Simulation summary

atomistic model 4 of SiO<sub>2</sub> on the basal planes of 4H-SiC, C atom (bonded to 1 N at 1.57 Å and 3 Si at 1.93 to 1.96 Å; bonded to the added N; 1.3 Å into the 4H-SiC from the interface at the Si face (0001) of 4H-SiC) at a C dangling bond (backed by three C, a C on a Si site of the top layer) with N in place of the C (charge 0; 0.9 Å into the 4H-SiC from the interface at the Si face (0001) of 4H-SiC) in a stack by hybrid DFT (HSE06) (remark: one small model of the interface) => carbon partial atomic charge (IAO scheme, ground state) -0.67 e